Simulation summary

When Hg substituting for Zn in MgCdZn2O4 [Pmm2] (1 in 8) is calculated with WC (remark: doubtful: it includes the strain energy of another functional's geometry), the energy of substitution is 2.53 eV. When a carbon dopant on an arsenic site (CAs) (site 6 of 6) in GaAl3B2As6 [P3m1] (1 of 18 replaced) is calculated with PET-OMAD-S+D3(BJ) (machine-learned potential), the energy of substitution is 0.93 eV. When a hafnium dopant on a titanium site (HfTi) in Zr3TiWSi3 [P-6c2] (1 of 4 replaced) is calculated with mBEEF (remark: doubtful: it includes the strain energy of another functional's geometry), the energy of substitution is 0.31 eV. We ran PET-OMat-S (machine-learned potential) on a nickel dopant on a tin site (NiSn) in chalcopyrite CdSnAs2 [I-42d] (1 of 8 replaced) and found that its energy of substitution is 1.39 eV. When a mercury dopant on an indium site (HgIn) in HfPdIn [P31m] (1 of 9 replaced) is calculated with OFR2 (remark: doubtful: it includes the strain energy of another functional's geometry), the energy of substitution is 0.34 eV. We ran PBEsol on an arsenic dopant on a selenium site (AsSe) (site 8 of 8) in Pb5Zn5Se8Te2 [P1] (1 of 16 replaced) (remark: doubtful: it relaxed to a cell whose proportions differ from the given one's by over 8%) and found that its energy of substitution is 1.60 eV. We ran r2SCAN on an iridium dopant on a vanadium site (Ir_{V}) in A15 V3Pd (1 of 24 replaced) and found that its energy of substitution is -0.87 eV. We ran PET-MAD-S 1.6 (machine-learned potential) on a gold dopant on a palladium site (AuPd) (next to 8 Pd and 4 W) in WPd7 [I4/mmm] (1 of 28 replaced) and found that its energy of substitution is 0.75 eV. When Mo substituting for Si in A15 Nb3Si [Pm-3n] (1 in 8) is calculated with PET-OMat-S (machine-learned potential), the energy of substitution is 1.25 eV. We ran LDA on Bi substituting for Si in Cu2SiS3 [Cmc21] (1 in 6) (remark: doubtful: it includes the strain energy of another functional's geometry) and found that its energy of substitution is 2.31 eV. When a gallium dopant on a silicon site (GaSi) in MgCu2SiTe4 [I-42m] (1 of 4 replaced) is calculated with r2SCAN, the energy of substitution is -0.67 eV. When Cd substituting for Ga (site 4 of 5) in InGa5P4As2 [Cm] (1 in 15) is calculated with r2SCAN, the energy of substitution is 1.35 eV. We ran PBEsol on Co substituting for Rh (next to 3 Ir and 9 Rh) in IrRh4 [R-3m] (1 in 28) and found that its energy of substitution is 0.25 eV. We ran HSE06 on a silver dopant on a copper site (AgCu) in BaYCuNiO5 [P4mm] (1 of 4 replaced) (remark: doubtful: it includes the strain energy of another functional's geometry) and found that its energy of substitution is -2.67 eV. We ran HSE06 on As substituting for S (site 1 of 5) in 15R-ZnS [R3m] (1 in 15) (remark: doubtful: it includes the strain energy of another functional's geometry) and found that its energy of substitution is 2.96 eV. When a chromium dopant on a nickel site (CrNi) in NiTl2OsO6 [Fm-3m] (1 of 4 replaced) is calculated with r2SCAN+rVV10 (remark: not the ground state; doubtful), the energy of substitution is -2.90 eV.